First-principles data

Calculations on orthorhombic AuPb₈Pd (space group C222, No. 21) with PBE yield a volume per atom of 29.5 Å3/atom.
With PBE, we obtain for trigonal C₃NbTa₂ (space group P-3m1, No. 164) (at 6 GPa) a DOS at EF of 0.281 states/eV per atom.
With PBEsol, we obtain for GaAlSb2 (space group R3m) (+2.4% biaxial strain in the (0001) plane) an energy relative to the unstrained structure of 11.08 meV per atom and an average in-plane normal stress (+ tensile, − compressive) of 2.506 GPa.
With r2SCAN, we obtain for cubic ordered Mg₀.₇₅Cd₀.₂₅O (space group Pm-3m, No. 221) a calculated bandgap energy of 1.83 eV.
Calculations on B2 AlNi (space group Pm-3m, No. 221) (-1.5% biaxial strain in the (001) plane) with EAM (force field) (remark: without LO-TO splitting) yield a highest-frequency Γ mode without LO–TO splitting of 332 cm⁻¹.
Calculations on cubic ordered NaTa₀.₅Nb₀.₅S₃ (space group Fm-3m, No. 225) with optB88-vdW yield a calculated bandgap energy of 0.00 eV.
With LDA, we obtain for tetragonal ordered Hf₀.₂Zr₀.₈O₂ (space group I4/m, No. 87) (+1.5% biaxial strain in the (001) plane) (remark: doubtful: the result may have an error that comes from the set-up or the analysis) an electron band mass of 0.76 m_e.
Calculations on Si2CGe (space group P-4m2) (-3% uniaxial strain along [100]) with PBE (remark: doubtful) yield an energy relative to the unstrained structure of -0.533 meV per atom.
With rev-vdW-DF2, we obtain for 1T-HfSe₂ (space group P-3m1, No. 164) a direction-averaged hole mass mh (harmonic mean) of 0.253 m_e.
Calculations on CoNiCuAl3 (space group Amm2) (+1.5% shear strain between [100] and [001]) with r2SCAN yield a mean nearest-neighbour distance of 2.451 Å, a shortest Ni–neighbor distance in the first coordination shell of 2.441 Å and a longest Ni–X distance (X = first-shell neighbor) of 2.525 Å.
Calculations on a sheet of MoSSe with HSE03 yield an ionization potential of 5.85 eV.
With r2SCAN, we obtain for MgCdHgSe3 (space group P3m1) (+1.6% biaxial strain in the (11-20) plane) a cell parameter a of 4.348 Å, a unit-cell parameter c of 10.68 Å, a density of 5.538 g/cm^3, a mean nearest-neighbour distance of 2.636 Å, a shortest Cd–neighbor distance in the first coordination shell of 2.663 Å and a longest Cd–X distance (X = first-shell neighbor) of 2.676 Å.
With PBEsol, we obtain for tetragonal BrI₂KSn (space group P4/mmm, No. 123) a density of 3.824 g/cm^3, a mean nearest-neighbour distance of 3.199 Å, a cell parameter a of 6.125 Å, a unit-cell parameter c of 5.691 Å and a Sn-site bond length averaged over the 6 nearest neighbours of 2.990 Å.
Calculations on tetragonal Co₃Mn (space group P4/mmm, No. 123) (+2% biaxial strain in the (001) plane) with MACE-MPA-0 (machine-learned potential) yield an energy relative to the unstrained structure of 4.183 meV per atom and an average in-plane normal stress (+ tensile, − compressive) of 3.046 GPa.
Calculations on AgCuIn (space group Cm) with r2SCAN yield a formation energy from the elements of 0.03 eV/atom.
With PBEsol, we obtain for LiYTe2 (space group R-3m) an elastic stiffness constant C33 of 57.24 GPa, an elastic stiffness constant C44 of 19.76 GPa, a ν_VRH of 0.247, an isotropic aggregate VP of 3.540 km/s, an aggregate shear-wave velocity VS of 2.051 km/s and an elastic-constant Debye temperature TD of 224.7 K.
With PET-OMAD-S (machine-learned potential), we obtain for natroxalate (CNaO₂) (+0.5% uniaxial strain along [010]) an energy relative to the unstrained structure of 0.065 meV per atom and a uniaxial normal stress (compression negative) of 0.380 GPa.
Calculations on a sheet of HfZrSe2Te2 with revPBE (remark: doubtful) yield an average DOS within approximately ±0.2 eV of the Fermi level of 0.172 states/eV per atom.
Calculations on tetragonal Pb₃STe₂ (space group I4/mmm, No. 139) with PBEsol yield a cell parameter a of 4.451 Å, a unit-cell parameter c of 18.76 Å, a density of 8.122 g/cm^3, a mean nearest-neighbour distance of 3.036 Å, a shortest Te–neighbor distance in the first coordination shell of 3.159 Å and a longest Te–X distance (X = first-shell neighbor) of 3.278 Å.
With r²SCAN+rVV10, we obtain for cubic N₄Sc₃Ti (space group Pm-3m, No. 221) (on the lattice of YSc3N4) a total magnetic moment per atom of 0.03 μB/atom.
Experimentally, MgO3Si (enstatite, Pbca) has a size of the birefringence of 0.009 (single crystal, at 589 nm, natural gem mineral). With PBE, we obtain for akimotoite (MgO₃Si) (space group R-3, No. 148) (remark: doubtful) a birefringence Δn (ne − no) of -0.036.
In the lab, MgO3Ti (geikielite, R-3) shows a band gap of 3.7 eV. With r²SCANh, we obtain for tetragonal MgO₃Ti (space group P4mm, No. 99) a calculated Eg^dir of 4.614 eV.
With PET-OMAD-S (machine-learned potential), we obtain for orthorhombic CSn₃ (space group Pmn2₁, No. 31) a volume per atom of 23.9 Å3/atom.
Calculations on hexagonal AlBaSn (space group P-6m2, No. 187) with r2SCAN yield an elastic-constant Debye temperature TD of 260.4 K.